DFT results

Formula & Symmetry & System & Theory & Remark & Result & lab value \\
\hline
MnCoPd3Pt3 & Pmm2 & +4.5% shear strain between [010] and [100] & MACE-MPA-0 (machine-learned potential) & - & energy relative to the unstrained cell 10.02 meV/atom; shear stress 4.758 GPa & - \\
Br$_8$FNTl$_{12}$ & P4/m & - & HSE06@PBE & - & calculated band gap 1.68 eV & - \\
Ba2BiNbO6 & Pmm2 & - & SevenNet-0 (machine-learned potential) & - & volume 18.3 Å³ per atom & - \\
ErPbZn & F-43m & - & SevenNet-l3i5 (machine-learned potential) & not the ground state & bulk modulus 65 GPa & - \\
Mn2PtPd3Ni6 & Pmm2 & - & PBE & - & net moment 1.07 μB per atom & - \\
Sc2GaN3 & P-3m1 & - & HSEsol & - & calculated band gap 1.85 eV & - \\
HLiNb$_2$O$_6$ & R3 & - & PBEsol & - & calculated band gap 3.02 eV & - \\
NbO2 & C2/m & -4.5% uniaxial strain along [001], other dimensions held & PBE & doubtful: the average over energy may be far from the value at the Fermi level itself, and can even change the other way & density of states within about 0.4 eV of the Fermi level 0.313 states/eV per atom & - \\
Pb2SiSe4 & P21/c & +0.75% biaxial strain in the (001) plane & r2SCAN & - & mean electron mass 0.43 electron masses & - \\
AlGaMg$_2$O$_8$Sc$_2$ & Pm & +0.8% uniaxial strain along [100] & LDA & - & calculated band gap 3.79 eV & - \\
GaIn$_3$S$_2$Te$_2$ & P3m1 & +1.5% biaxial strain in the (0001) plane, other dimensions held & PBE+D3(BJ) & - & hole mass (harmonic mean over directions) 0.221 m_e; energy relative to the unstrained cell 3.186 meV/atom; mean in-plane stress, positive in tension 1.176 GPa & - \\
Cd2SbI & - & sheet & PBE+D3(BJ) & doubtful: it includes the strain energy of another functional's geometry & energy of formation -0.12 eV per atom & - \\
Co$_2$HfSi$_2$V & Pmc2$_1$ & - & PBE & - & density 8.416 g/cm³; mean distance to the nearest neighbour 2.383 Å; lattice constant a 3.689 Å; lattice constant b 6.983 Å; lattice constant c 6.181 Å; mean distance from the V site to its 16 nearest neighbours 2.860 Å & - \\
Ba$_2$O$_6$SnTi & P4/mmm & +2.4% uniaxial strain along [001], other dimensions held & LDA+U & doubtful & hole mass (harmonic mean over directions) 1.369 m_e & - \\
Ge$_3$O$_8$Si & Cmmm & - & MACE-MPA-0 (machine-learned potential) & - & energy of formation -2.03 eV per atom & - \\
PdIrSi & P-62m & - & vdW-DF & doubtful: it includes the strain energy of another functional's geometry & energy of formation -0.33 eV per atom & - \\
Ag$_7$Li & Fm-3m & on the lattice of LiPd7 & PET-OMAD-S (machine-learned potential) & - & bulk modulus 199 GPa & - \\
GeSi$_4$Sn & Imm2 & -2.25% biaxial strain in the (001) plane, other dimensions held & PET-OMat-S (machine-learned potential) & without LO-TO splitting & top optical phonon 477 cm⁻¹ & - \\
Ge$_4$S$_2$SeTe & Pm & - & GW (G0W0@PBEsol) & - & calculated band gap 0.92 eV & - \\
Br$_5$Cs$_3$Mg & I4/mcm & - & LDA & doubtful & hole mass (harmonic mean over directions) 1.971 m_e & - \\
8H-silicon carbide & - & -4.5% uniaxial strain along [0001], other dimensions held & LDA & - & hole mass (harmonic mean over directions) 0.549 m_e; energy relative to the unstrained cell 38.46 meV/atom; uniaxial stress, positive in tension -27.73 GPa & unstrained SiC (4H, P63mc): hole mass = 1 m_e (300 K) \\
As$_2$CdSrZn & P3m1 & - & PBEsol & - & lattice constant a 4.320 Å; lattice constant c 7.270 Å; density 5.869 g/cm³; mean distance to the nearest neighbour 2.722 Å; shortest distance from Sr to its first shell of neighbours 3.117 Å; longest distance from Sr to its first shell of neighbours 3.122 Å & - \\
Mg3Sb2 & P-3m1 & +1% biaxial strain in the (11-20) plane & PET-OMat-S (machine-learned potential) & - & lowest optical phonon at the zone centre (negative if imaginary) 69.72 cm⁻¹ & - \\
Mg4ZnCdO6 & Pm & - & r2SCAN & - & mean electron mass 0.32 electron masses & - \\
AsCu$_4$P$_3$Sn$_4$ & P-43m & - & PBE & - & density 5.812 g/cm³; mean distance to the nearest neighbour 2.709 Å; lattice constant a 6.352 Å; mean distance from the Sn site to its 10 nearest neighbours 3.007 Å & - \\
Mn4Sb2O9 & Pbam & - & r2SCAN & - & largest spin moment on one atom 4.070 μB & - \\
SbTeTh & P4/nmm & - & AM05 & - & energy of formation -1.06 eV per atom & - \\
N$_3$Nb$_2$Ta & Immm & at 4 GPa & MACE-MPA-0 (machine-learned potential) & - & volume 11.0 Å³ per atom & - \\
lanthanum phosphate (LaPO$_4$) & I4$_1$/amd & - & PBE & - & lattice constant a 7.305 Å; lattice constant c 6.339 Å; density 4.593 g/cm³; mean distance to the nearest neighbour 1.717 Å & LaPO4 (monazite, P21/c): density = 5.08 g/cm³ (calculated from cell) \\
AlO$_7$Si$_2$Y & C2 & - & PBEsol & doubtful: it includes the strain energy of another functional's geometry & energy of formation -3.06 eV per atom & - \\
Al$_3$As$_4$Ga$_3$P$_2$ & Cm & - & optB88-vdW & - & calculated band gap 0.87 eV & - \\
lithium gallate (LiGaO$_2$) & P4/mmm & +1.6% uniaxial strain along [001], other dimensions held & SevenNet-l3i5+D3(BJ) (machine-learned potential) & - & lowest optical phonon at the zone centre (negative if imaginary) 115.3 cm⁻¹ & - \\